First-principles data

compound  symmetry  case  theory  remark  result
HgVO3  P-1  ultrathin sheet, 2 layers thick  r²SCAN+D3(BJ)  -  ionization potential (IP) 7.9 eV
Y3As2Bi  P-3m1  neutral vacant Bi site, 24-atom simulation cell  DFT (r2SCAN)  -  N(E) within ~0.4 eV of E_F 0.286 states/eV per atom
WCoGe(10-10) surface  P-62m  slab thickness = 10.4 Å  HSE12s  doubtful: the cells may differ in a second way, such as a distortion that only some of them made, so their differences needn't come from the stated change  net spin moment 0.6 μ_B/atom
Ca6AuAg  I4/mmm  neutral interstitial H, 32-atom simulation cell  DFT (r2SCAN)  -  N(E) within ~0.4 eV of E_F 0.810 states/eV per atom
SrPdGa4  Cmcm  -  r²SCAN+SOC  -  ΔH_f -0.5 eV per atom
Fe4Co3Ni3  Pm  neutral Ni vacancy (next to 4 Co, 6 Fe and 2 Ni), 40-atom cell  MS-PBEl  doubtful: the cells may differ in a second way, such as a distortion that only some of them made, so their differences needn't come from the stated change  N(E) within ~0.4 eV of E_F 0.779 states/eV per atom; spin polarization near E_F -57.01 %; net magnetic moment of the simulation cell (spin only) 72.11 Bohr magnetons; maximum local spin moment 2.777 Bohr magnetons
ordered Ga0.625Al0.375Sb  Cm  Ge incorporated on the Al sublattice (site 2 of 3), substitution level 1/6  WC  doubtful: it includes the strain energy of another functional's geometry  ΔE_sub 0.9 eV
TiNbMoCo  F-43m  -  PBEsol+DMFT  -  long-time d-shell moment in the paramagnet (maximum over sites) 0.293 Bohr magnetons; largest unscreened (instantaneous) d-shell local moment 1.735 Bohr magnetons
Zr2AuGe2(100) surface  P4/mbm  slab thickness = 6.8 Å  hybrid DFT (HSE06)  doubtful: it includes the strain energy of another functional's geometry  surface energy per unit area 1.7 J/m2
SrLaZn2Si2(11-20) surface  P-3m1  slab thickness = 10.5 Å  DFT (PBEsol)  -  vacuum work function 3.5 eV
Sr2ScBiO6  R-3  Lu incorporated on the Sr sublattice, substitution level 1/8  hybrid DFT (HSE06)  -  computed energy gap between occupied and unoccupied states 0.000 eV
Cs2SrSn2Se4(010) surface  C2/m  slab thickness = 6.3 Å  HISS  doubtful: the cells may differ in a second way, such as a distortion that only some of them made, so their differences needn't come from the stated change  computed electronic band gap 2.5 eV
RhCo3Pt  R3m  -  MACE-MPA-0 (machine-learned potential)  -  mean atomic volume 13 Å^3/atom
LaZn2As2(10-11) surface  P-3m1  slab thickness = 9.7 Å  HSEsol  -  vacuum work function 3.3 eV
Rh2Zn  I4/mmm  -  DFT (PBEsol)  -  mean atomic volume 13 Å^3/atom
La2Au4Ga3Si  C222  In incorporated on the Au sublattice (site 1 of 3), substitution level 1/12  r²SCAN+D4+SOC  -  N(E) within ~0.4 eV of E_F 0.423 states/eV per atom